DFT results

| Crystal | Symmetry | System | Functional | Remark | Result |
|---|---|---|---|---|---|
| Ti$_3$Nb$_2$C$_4$ | No. 12 | -3.6% (010) biaxial strain | MS0 | - | DOS near E$_F$ (about ±0.2 eV) 0.320 states/eV per atom |
| PtRhNiAl$_3$ | No. 99 | - | DFT-HSE06 | - | DOS near E$_F$ (about ±0.2 eV) 0.236 states/eV per atom; Voigt–Reuss–Hill shear modulus 82.42 GPa; aggregate Young's modulus Y (VRH) 216.8 GPa; elastic stiffness constant C$_{11}$ 283.1 GPa; elastic stiffness constant C$_{12}$ 140.2 GPa; elastic stiffness constant C$_{13}$ 164.5 GPa |
| NbV4Co | F-43m | - | HISS | - | DOS near E$_F$ (about ±0.2 eV) 0.479 states/eV per atom; spin polarization ratio near the Fermi energy -12.60 %; max. atomic spin moment m$_s$ 2.207 μB |
| Co3Ag2Cu2 | Cm | at 5 GPa | DFT-PBEsol | - | DOS near E$_F$ (about ±0.2 eV) 0.875 states/eV per atom; spin polarization ratio near the Fermi energy -63.87 %; max. atomic spin moment m$_s$ 1.602 μB |
| Zr$_8$Mo | No. 139 | - | GAM | - | DOS near E$_F$ (about ±0.2 eV) 1.758 states/eV per atom |
| Cs$_2$CaCu$_2$S$_4$ | No. 12 | - | DFT (LDA) | - | DOS near E$_F$ (about ±0.2 eV) 0.738 states/eV per atom |
| La$_3$Mg$_4$Y | No. 123 | - | DFT (LDA) | - | DOS near E$_F$ (about ±0.2 eV) 1.024 states/eV per atom |
| face-centered cubic Pt | - | uniaxially strained by -2.4% along [001] | LAK | - | DOS near E$_F$ (about ±0.2 eV) 1.847 states/eV per atom; avg. Fermi velocity v$_F$ 4.024 10⁵ m/s; E$_{strained}$ − E$_{unstrained}$ 1.414 meV atom⁻¹; uniaxial stress (tension positive) -1.586 GPa |
| Fe$_3$As | No. 223 | - | optB88-vdW | - | DOS near E$_F$ (about ±0.2 eV) 0.713 states/eV per atom; spin polarization ratio near the Fermi energy -36.91 %; Voigt–Reuss–Hill shear modulus 64.69 GPa; aggregate Young's modulus Y (VRH) 170.8 GPa; max. atomic spin moment m$_s$ 2.314 μB; E − E(Pm-3m) -51.82 meV atom⁻¹ |
| SrNbO$_3$ | No. 186 | pressure: 15 GPa | DFT-PBEsol | doubtful: the k-mesh, or the interpolation on it, may be too coarse | DOS near E$_F$ (about ±0.2 eV) 0.135 states/eV per atom |
| Sc$_2$NbB$_6$ | No. 191 | sheared by +3.6% between the [11-20] and [1-100] axes | DFT-r2SCAN | - | DOS near E$_F$ (about ±0.2 eV) 0.176 states/eV per atom; E$_{strained}$ − E$_{unstrained}$ 10.33 meV atom⁻¹; shear stress 9.592 GPa |
| Nb$_4$W$_5$Co | No. 123 | - | optB88-vdW | - | DOS near E$_F$ (about ±0.2 eV) 0.749 states/eV per atom; spin polarization ratio near the Fermi energy -6.01 %; max. atomic spin moment m$_s$ 1.055 μB |
| TaCo | No. 221 | -3% equibiaxial strain in (001), other strain components zero | DFT-PBEsol | not the ground state; doubtful | DOS near E$_F$ (about ±0.2 eV) 1.427 states/eV per atom; E$_{strained}$ − E$_{unstrained}$ 25.27 meV atom⁻¹ |
| CrPt$_5$ | No. 123 | - | DFT-r2SCAN | - | DOS near E$_F$ (about ±0.2 eV) 1.174 states/eV per atom; spin polarization ratio near the Fermi energy 36.69 %; max. atomic spin moment m$_s$ 3.000 μB |
| MgNi5Sn | P4/mmm | on the lattice of MgPd5Sn | HSEsol | - | DOS near E$_F$ (about ±0.2 eV) 0.400 states/eV per atom; spin polarization ratio near the Fermi energy -22.76 %; max. atomic spin moment m$_s$ 0.926 μB |
| ordered Hf$_{1.5}$Ti$_{0.5}$N | No. 38 | +1% equibiaxial strain in (001), other strain components zero | DFT-r2SCAN | - | DOS near E$_F$ (about ±0.2 eV) 0.428 states/eV per atom; E$_{strained}$ − E$_{unstrained}$ 4.515 meV atom⁻¹; avg. in-plane stress (+ = tension) 5.046 GPa |
| PdO2F5 | P1 | -2.4% uniaxial strain along [001] | rev-vdW-DF2 | - | DOS near E$_F$ (about ±0.2 eV) 0.680 states/eV per atom; E$_{strained}$ − E$_{unstrained}$ 0.509 meV atom⁻¹; uniaxial stress (tension positive) -0.638 GPa |
| WMoIrCu | No. 25 | pressure: 5 GPa | DFT-PBEsol | - | DOS near E$_F$ (about ±0.2 eV) 0.659 states/eV per atom; avg. Fermi velocity v$_F$ 4.152 10⁵ m/s |
| MnPdP | P-62m | - | HSE12s | not the ground state | DOS near E$_F$ (about ±0.2 eV) 0.254 states/eV per atom; spin polarization ratio near the Fermi energy 62.45 %; max. atomic spin moment m$_s$ 4.484 μB |
| NbCoNiAl | No. 216 | - | SOGGA11 | - | DOS near E$_F$ (about ±0.2 eV) 1.083 states/eV per atom; avg. Fermi velocity v$_F$ 2.013 10⁵ m/s; spin polarization ratio near the Fermi energy -23.89 %; max. atomic spin moment m$_s$ 0.493 μB; MCA energy (positive for easy-axis anisotropy) 0.000 meV atom⁻¹; magnetocrystalline anisotropy energy per unit volume (positive values favor an easy axis) 0.000 MJ/m³ |
| Ag$_4$InSnSb$_2$ | No. 115 | - | DFT-PBEsol | - | DOS near E$_F$ (about ±0.2 eV) 0.357 states/eV per atom |
| FeCu2Ga | P4/mmm | - | DFT-HSE06 | - | DOS near E$_F$ (about ±0.2 eV) 0.374 states/eV per atom; spin polarization ratio near the Fermi energy -39.03 %; max. atomic spin moment m$_s$ 3.071 μB |
| La$_2$AlSi | No. 38 | -3% (010) biaxial strain | optB88-vdW | - | DOS near E$_F$ (about ±0.2 eV) 0.732 states/eV per atom; E$_{strained}$ − E$_{unstrained}$ 16.04 meV atom⁻¹; avg. in-plane stress (+ = tension) -3.222 GPa |
| Sc4Ir2Zn | R-3m | - | DFT-r2SCAN | - | DOS near E$_F$ (about ±0.2 eV) 0.657 states/eV per atom |
| Ta3NbRu4 | I4/mmm | +0.8% uniaxial strain along [110] | revTPSS | - | DOS near E$_F$ (about ±0.2 eV) 0.833 states/eV per atom |
| FeIr2Ga3 | P4/mmm | - | DFT-HSE06 | - | DOS near E$_F$ (about ±0.2 eV) 0.166 states/eV per atom; Voigt–Reuss–Hill shear modulus 109.8 GPa; aggregate Young's modulus Y (VRH) 285.3 GPa; elastic stiffness constant C$_{11}$ 394.5 GPa; elastic stiffness constant C$_{12}$ 152.2 GPa; elastic stiffness constant C$_{13}$ 160.2 GPa |
| Co$_3$CuNi$_4$ | No. 8 | - | DFT-PBEsol | - | DOS near E$_F$ (about ±0.2 eV) 1.139 states/eV per atom; spin polarization ratio near the Fermi energy -71.26 %; max. atomic spin moment m$_s$ 1.725 μB |
| Rh$_2$Pt$_5$ | No. 12 | uniaxially strained by +1% along [100] | DFT-PBEsol | - | DOS near E$_F$ (about ±0.2 eV) 1.818 states/eV per atom; E$_{strained}$ − E$_{unstrained}$ 1.026 meV atom⁻¹; uniaxial stress (tension positive) 2.283 GPa |
| TaNbC2 | P-6m2 | at 10 GPa | optB88-vdW | - | DOS near E$_F$ (about ±0.2 eV) 0.389 states/eV per atom; avg. Fermi velocity v$_F$ 4.541 10⁵ m/s |
| Co$_4$AgRu$_5$ | No. 123 | - | DFT-PBEsol | - | DOS near E$_F$ (about ±0.2 eV) 1.252 states/eV per atom; spin polarization ratio near the Fermi energy -6.93 %; max. atomic spin moment m$_s$ 0.888 μB |
| NbSb | No. 198 | - | LDA (VWN) | - | DOS near E$_F$ (about ±0.2 eV) 0.804 states/eV per atom |
| Co3Ni4Pt | P2/m | - | DFT-PBEsol | - | DOS near E$_F$ (about ±0.2 eV) 1.045 states/eV per atom; spin polarization ratio near the Fermi energy -70.67 %; max. atomic spin moment m$_s$ 1.741 μB |